Compound & Symmetry & Method & Result \\
\hline
Mg-Cu-Ag-Al compound Mg4Cu3AgAl4 & P2/m & EAM (force field) & arithmetic mean of the Voigt and Reuss shear moduli 26.09 GPa; E_Hill 70.86 GPa; maximum phonon frequency at Γ (simulation cell) 357.9 cm^-1; alloy formation enthalpy from the Imma parent compounds MgCuAl and MgAgAl 0.326 meV/atom; Voigt-Reuss-Hill Poisson ratio ν_VRH 0.358; polycrystalline longitudinal sound velocity 5.408 km s⁻¹ \\
zinc fluorotitanate (ZnTiF6) & Fm-3m & PBEsol & arithmetic mean of the Voigt and Reuss shear moduli 34.91 GPa; E_Hill 93.04 GPa; elastic constant C11 193.6 GPa; elastic constant C12 42.11 GPa; elastic constant C44 19.54 GPa \\
ordered SrCo3Al0.5Ga1.5 & P-6m2 & SevenNet-0 (machine-learned potential) & arithmetic mean of the Voigt and Reuss shear moduli 52.53 GPa; E_Hill 136.1 GPa; maximum phonon frequency at Γ (simulation cell) 385.4 cm^-1; alloy formation enthalpy from the P6/mmm parent compounds SrCo3Ga2 and SrCo3Al2 -1.323 meV/atom; Voigt-Reuss-Hill Poisson ratio ν_VRH 0.295; polycrystalline longitudinal sound velocity 5.226 km s⁻¹ \\
ordered Ga0.2Al0.8As & I-4 & GFN1-xTB (tight binding) & arithmetic mean of the Voigt and Reuss shear moduli 28.27 GPa; E_Hill 73.99 GPa; Voigt-Reuss-Hill Poisson ratio ν_VRH 0.309; Vickers hardness HV from an empirical formula 4.268 GPa; polycrystalline longitudinal sound velocity 4.967 km s⁻¹; polycrystalline transverse sound velocity 2.612 km s⁻¹ \\